First-principles data

- cubic AlCrF6 in Fm-3m, cubic: HSE06 hybrid DFT volume 12.7 Å³ per atom